Computed values

Task: estimate the DD-PBE0 on HSE06 geometries result for a C substitutional on O paired with an Y substitutional on Zr in ordered Hf0.5Zr0.5O2 (space group Pc, monoclinic) (polar orthorhombic phase, Hf and Zr in alternate (001) planes, charge 0, spin 1/2, on the O site with 2 Hf and 1 Zr at a mean 2.11 Å, about C1 symmetry, nucleus: Y with 7 O at 2.16 to 2.99 Å and 1 C at 2.52 Å, part of the defect, 2.52 Å from the atom with the most spin) (remark: this charge is never the stable one).
Answer: net spin on the atom (in its Voronoi cell) 0.050 electrons

Task: estimate the HSE result for a Ge substitutional on La paired with a Ge substitutional on La in A-La2O3 (charge +1, spin 1/2, about C1 symmetry) (remark: this charge is never the stable one).
Answer: net spin on all the Ge atoms 0.49 electrons, net spin on all the La atoms 0.03 electrons and net spin on all the O atoms 0.48 electrons

Q: What does r²SCAN give for the 12 O atoms (those within 4 Å of the defect) at an O vacancy (charge 0; the missing O was bonded to 2 In and 1 Ga; nearest metals In at 1.9 Å, In at 2.1 Å, Ga at 2.2 Å, In at 3.6 Å and In at 3.6 Å) in a-InGaO (In:Ga = 2:1) (remark: not checked against measurements; a learned potential made the glass; it may ionize in a larger cell)?
A: The mean initial-state O 1s binding-energy shift (relative to the same atoms without the defect) is 0.12 eV.

Task: estimate the r²SCAN result for a Sn substitutional on Ga paired with an As vacancy in ZB AsGa (in its lowest form at each charge).
Answer: transition level above valence band (+2/0) 0.41 eV, pressure coefficient of the transition level's height above the valence band (+2/0) -56 meV/GPa and pressure coefficient of the transition level's depth below the conduction band (+2/0) 167 meV/GPa

Task: estimate the r2SCAN+rVV10 result for the band of the Si-N stretch of NH2 bonded to Si (2 modes per cell) at the reacting site before the step N-H* + SiMe2(NMe2)2 → N-SiMe(NMe2)2* + CH4 on β-Si3N4(0001) with surface densities of 6.0 nm⁻² for NH2 and 6.0 nm⁻² for NH (1.5 nm² cell) (remark: such values missed their lab check in r2SCAN+rVV10).
Answer: harmonic wavenumber of the band's lowest mode 834 cm-1, harmonic wavenumber of the band's highest mode 842 cm-1, harmonic wavenumber (as seen by a field normal to the surface) 842 cm-1 and harmonic wavenumber (as seen by a field parallel to the surface) 836 cm-1

Task: estimate the PBEsol ΔSCF on r2SCAN+rVV10 geometries result for a C atom (in C6H14N; bonded to 3 H and C; C-C 1.53 Å; one of 2 alike) of the adsorbed product of the step SiH3(NiPr2) → SiH3* + NiPr2* on clean AlN(10-10) (coverage 1.08 per nm²) (remark: not checked against measurements; the product may have lower forms).
Answer: core-level C 1s binding-energy shift (relative to C bonded to 3 H and C in gaseous SiH3(NiPr2)) -0.32 eV

Q: What does HISS give for interstitial O near the interface of amorphous HfO2 on amorphous InGaZnO4 (3.2 Å into the amorphous HfO2 from interface 2, bonded to 1 Hf + 1 O at charge +2, bonded to 1 Ga + 2 In + 1 Zn at charge -2) (remark: one site in one model; the defect moves or rebonds away from this site; not converged with the cell's size; its depth differs with its charge; the same calculation in HSE06 missed its lab check)?
A: The transition level above valence band of amorphous InGaZnO4 (+2/0) is 1.56 eV and the transition level above valence band of amorphous InGaZnO4 (0/-2) is 2.35 eV.

Task: estimate the r²SCAN result for an O atom (bonded to 1 Ga and 3 Zn; 3.98 Å from the defect) at interstitial H (charge +1; as a hydroxyl; nearest metals Zn at 2.4 Å, Ga at 2.4 Å, Ga at 2.6 Å, Zn at 2.6 Å and Ga at 2.8 Å) in amorphous Ga-Zn oxide (Ga:Zn = 2:1) (remark: such values missed their lab check; a learned potential made the glass; includes a lasting rearrangement of the glass).
Answer: quadrupole coupling C_Q of ¹⁷O -1.40 MHz and field-gradient asymmetry η 0.66

Q: What does ωB97M-V/C-PCM//B3LYP-D4 give for the water-phase oxidation of Ge-H in the SiGe model cluster Ge(SiH3)3-H by H2O2 with NH3 (3 further explicit waters, etchant at 1 mol/L, its parts already together, one-step oxidation) (remark: this method missed its lab check)?
A: The Gibbs energy of the reactant complex relative to the separated reactants (25 °C) is 37.0 kJ/mol and the Gibbs energy of the product complex relative to the separated reactants (25 °C) is -313.3 kJ/mol.

Q: What does HISS + transition-state theory with r2SCAN prefactors give for interstitial H in amorphous In-Ga-Sn-Zn oxide (In:Ga:Sn:Zn = 2:1:1:2) (mean over samples) (remark: a learned potential made the glass; the activation energy is too high, to judge by measurements on In-Ga-Zn oxides)?
A: The log10 of the defect's diffusivity in cm²/s (at 100 °C, Fermi level at the conduction band minimum, with trapping at charge -1) is -20.3, the log10 of the defect's diffusivity in cm²/s (at 200 °C, Fermi level at the conduction band minimum, with trapping at charge -1) is -16.2, the log10 of the defect's diffusivity in cm²/s (at 300 °C, Fermi level at the conduction band minimum, with trapping at charge -1) is -13.5 and the log10 of the defect's diffusivity in cm²/s (at 400 °C, Fermi level at the conduction band minimum, with trapping at charge -1) is -11.7.

Task: estimate the r2SCAN+rVV10 result for the reaction O-InMe2* + H2O → O-InMe(OH)* + CH4 (co-reactant's ligand exchange; following O-H* + InMe3 → O-InMe2* + CH4; the grafted In is bonded to one O and one OH of the surface) on (0001) surface of α-Al2O3, hydroxylated with 15.3 bridging OH per nm² (1.37 nm² cell).
Answer: zero-point correction to the activation barrier (from the adsorbed state) -0.15 eV, zero-point correction to the transition-state energy (relative to the separated reactants) -0.05 eV, zero-point correction to the adsorption energy before reaction 0.10 eV and zero-point correction to the reaction energy (from the separated reactants to the separated products) 0.03 eV

Task: estimate the BEEF-vdW on rev-vdW-DF2 geometries result for an ordered monolayer of the phosphonic acid C12H24F3O3P (R-PO(OH)2 → RPO3H* + ½ H2, R = 12,12,12-trifluorododecyl) on bare (111)-oriented rhodium surface (4.6 molecules per nm², 2 per cell) (remark: this kind of calculation missed its lab check; such changes were mostly too negative).
Answer: change in work function on coating 0.06 eV

Task: estimate the r²SCAN result for an O atom (bonded to 3 Zn; to 4 Zn without the defect; 3.50 Å from the defect) at an O vacancy (charge +2; the missing O was bonded to 1 Ga and 3 Zn; nearest metals Zn at 2.0 Å, Zn at 2.4 Å, Zn at 2.6 Å, Ga at 2.6 Å and Zn at 3.0 Å) in a-GaZnO (Ga:Zn = 1:5) (remark: such values missed their lab check; a learned potential made the glass).
Answer: quadrupole coupling C_Q of ¹⁷O 4.79 MHz and field-gradient asymmetry η 0.32

Task: estimate the rev-vdW-DF2 on r2SCAN+rVV10 geometries result for one K adatom on defective free-standing monolayer 1T-PtSe2 (one Pt vacancy) (remark: the same calculation in r2SCAN+rVV10 missed its lab check).
Answer: energy relative to an adatom on the pristine sheet (at the transition state for passing through) 0.57 eV

Task: estimate the PBEsol ΔSCF on r2SCAN+rVV10 geometries result for a surface F atom (bonded to 3 Zn; 1.2 Å below the adsorbate-free surface's top heavy atom) beside reacted ClF3 (split into ClF2 (on O and Zn) and F (on Zn)) on fluorinated wurtzite ZnO(10-10) slab, 11.9 F per nm² (coverage 0.75 per nm²) (remark: its lab check passed, but had no case like this; the surface is metastable, as it has a lower form; other products may be lower).
Answer: core-level F 1s binding energy (from the vacuum level of the adsorbate-free surface, calibrated to one measured line) 691.23 eV

Q: What does DD-PBE0 on HSE06 geometries give for substitutional Co in diamond-cubic Ge (at the measured lattice, charge -2, spin 3/2, about Td symmetry, nucleus: Ge with 4 Ge at 2.45 to 2.46 Å, 8.01 Å from the atom with the most spin, mean of 12 alike) (remark: the isotropic part lacks core polarization)?
A: The isotropic ⁷³Ge hyperfine coupling a is -1.86 MHz and the axial ⁷³Ge hyperfine coupling b (A∥ = a + 2b) is -0.12 MHz.

Q: What does LAK on r2SCAN geometries give for a Zn atom (bonded to 4 O at 1.91 to 2.03 Å) in amorphous In-Ga-Zn oxide (In:Ga:Zn = 2:3:1) (defect-free, quenched sample 6) (remark: such values missed their lab check; a learned potential made the glass)?
A: The quadrupole coupling C_Q of ⁶⁷Zn is 13.2 MHz.

Q: What does ωB97M-V//ωB97X-D3(BJ) give for the gas-phase dissociation Ti(SiH3)(NMe2)3⁻ → Ti(NMe2)3⁻ + SiH3 (remark: not checked against measurements; a ground state's spin is unsure)?
A: The dissociation energy at 0 K is 3.30 eV.

Q: What does r2SCAN+rVV10 give for a metal-ferroelectric-metal stack of (001)-oriented P4mm BaTiO3 and Fe(001) electrodes at zero bias (16 cation planes thick, ending in TiO2 below and BaO above, bcc Fe strained to fit the film, abrupt single-domain model, polarized away from the top interface, planes counted from the interface that the polarization points away from) (remark: not checked against measurements)?
A: The mean cation Bader charge in cation plane 13 is 1.56 e, the mean cation Bader charge in cation plane 14 is 2.28 e, the mean cation Bader charge in cation plane 15 is 1.57 e and the mean cation Bader charge in cation plane 16 is 1.94 e.

Q: What does r²SCAN give for interstitial F in Ti2AlN (space group P63/mmc) (under 1 bar of F2, if no compound forms) (remark: not checked against measurements; beyond the dilute limit, so only a formal value)?
A: The log10 of the solubility in F atoms per host atom (100 °C) is 31.3, the log10 of the solubility in F atoms per host atom (400 °C) is 15.3 and the log10 of the solubility in F atoms per host atom (800 °C) is 8.0.

Q: What does r2SCAN with half a core hole give for an O atom (neighbours Ga at 2.01 Å (which has 5 O), In at 2.12 Å (5 O), In at 2.12 Å (5 O), Zn at 2.15 Å (5 O)) in amorphous In-Ga-Zn oxide (In:Ga:Zn = 3:2:1) (defect-free, quenched sample 1, 1 eV broadening, energy scale calibrated to ZnO's measured peak) (remark: such values missed their lab check; a learned potential made the glass)?
A: The onset of the O K-edge absorption (where the cross-section reaches 0.25 Mb) is 531.79 eV, the centroid of the O K-edge absorption (over 528 to 548 eV) is 538.77 eV, the peak energy of the O K-edge absorption (1st of 3 peaks) is 533.6 eV, the peak energy of the O K-edge absorption (2nd of 3 peaks) is 537.5 eV and the peak energy of the O K-edge absorption (3rd of 3 peaks) is 540.2 eV.

Q: What does r2SCAN on r2SCAN+rVV10 geometries give for a surface Si atom (bonded to H and 2 Si, and to Cl of the adsorbate; 0.1 Å above the adsorbate-free surface's top heavy atom) beside adsorbed atomic Cl on Si(100)-(2×1), with one H on each dimer atom (coverage 0.85 per nm²) (remark: a bond of the surface opens)?
A: The Bader charge of Si (ground state) is 1.19 e and the Bader charge of Si (with the core hole, counting its charge) is 0.16 e.

Task: estimate the ωB97M-V/SMD//B3LYP-D4 result for the aqueous-phase oxidation of GeH2(OH)-TeGeH3 (a model cluster for GeTe) with H2O2 at the Ge-Te bond (3 further explicit waters, etchant at 1 mol/L, a second alternative to the lowest path found, multistep oxidation) (remark: this method missed its lab check).
Answer: Gibbs energy barrier at 25 °C (largest rise from the reactants or any minimum reached first) 126.2 kJ/mol

Task: estimate the RPBE//r2SCAN+rVV10 result for the reaction Zr* + F* + HNMe2(g) → Zr(NMe2)* + HF(g) at a top Zr atom (originally bonded to 6 F) on ZrF4 in amorphous form (1.39 nm² cell) (remark: not checked against measurements; one site of one small amorphous model).
Answer: reaction energy of the ligand's uptake 0.99 eV